Simulation summary

## BiMgPtO6 [P42nm, No. 102]
r²SCAN results
DOS at the Fermi level: 0.20 per eV per atom

## Sr3IrGe3 [Cmcm]
r²SCAN results
DOS at the Fermi level: 0.45 per eV per atom

## La4Ni3Ir [Pmm2, No. 25]
r²SCAN results
DOS at the Fermi level: 0.71 per eV per atom

## Pt2AuIn [Pmmm, No. 47]
r²SCAN results
DOS at the Fermi level: 0.24 per eV per atom

## YRhPt2Ge2 [P-3m1, No. 164]
r²SCAN results
DOS at the Fermi level: 0.40 per eV per atom

## Mg5In2 [Cmcm]
r²SCAN results
DOS at the Fermi level: 0.36 per eV per atom

## CsCl-type GdAg [Pm-3m]
r²SCAN results
DOS at the Fermi level: 0.57 per eV per atom

## NiIrAsO6 [P-31c, No. 163]
r2SCAN+U results
DOS at the Fermi level: 0.14 per eV per atom

## Ti3NiIr2In2Ga [Amm2, No. 38]
r²SCAN results
DOS at the Fermi level: 0.22 per eV per atom

## Mn8Co [I4/mmm, No. 139]
r²SCAN results
DOS at the Fermi level: 0.73 per eV per atom

## La2Zn7Ga [P-4m2, No. 115]
r²SCAN results
DOS at the Fermi level: 0.53 per eV per atom

## ZnGa4Al7 [P-3m1, No. 164]
r²SCAN results
DOS at the Fermi level: 0.34 per eV per atom

## Nb2VW8 [C2/m, No. 12]
r²SCAN results
DOS at the Fermi level: 0.39 per eV per atom

## Pd3CrO6 [Cmmm, No. 65]
r²SCAN results
DOS at the Fermi level: 0.076 per eV per atom

## Sr2Cu4Al5 [Fmmm]
r²SCAN results
DOS at the Fermi level: 0.35 per eV per atom

## BaSr3Pt [Cmc21]
r2SCAN+rVV10 results
DOS at the Fermi level: 0.63 per eV per atom